{"compound": "clean (010) surface of β-Ga2O3", "system": "B atom (in B2H5; bonded to 3 H and B, and to O of the surface) of reacted B2H6 (split into B2H5 (on O) and H (on Ga)), at a coverage of 0.73/nm²", "method": "HSE06 ΔSCF on r2SCAN+rVV10 geometries", "remark": "not checked against measurements; the surface is metastable, as it has a lower form; other products may be lower", "core-level B 1s binding-energy shift (relative to B bonded to 4 H and B in gaseous B2H6) [eV]": 0.67}
{"compound": "beta-Si3N4", "space_group": "#176", "system": "titanium–boron complex (Ti_Si–B_Si), charge -1, atom: B with 4 N at 1.56 to 1.67 Å, part of the defect", "method": "PBEsol ΔSCF on r2SCAN geometries", "remark": "such values missed their lab check, which had only other elements", "core-level B 1s binding-energy shift (relative to B on Si's site at charge -1) [eV]": -0.02}
{"compound": "cubic BN", "system": "hydrogen–carbon complex (H_i–C_B), charge -2, atom: B with 3 N at 1.46 to 1.60 Å and 1 C at 1.59 Å, 1.6 Å from the defect", "method": "PBEsol ΔSCF on r2SCAN geometries", "remark": "such values missed their lab check, which had only other elements", "core-level B 1s binding-energy shift (relative to the perfect crystal) [eV]": -2.79}
{"compound": "4H-SiC", "space_group": "P63mc", "system": "As on Si's site next to B on Si's site, 4H polytype, charge 0, on the Si site with 4 C at 1.88 to 1.89 Å and the Si site with 4 C at 1.89 to 1.90 Å, atom: B with 4 C at 1.76 to 1.77 Å, part of the defect", "method": "HSE06 ΔSCF on r2SCAN geometries", "remark": "such values missed their lab check, which had only other elements", "core-level B 1s binding-energy shift (relative to B on Si's site at charge -1) [eV]": 0.46}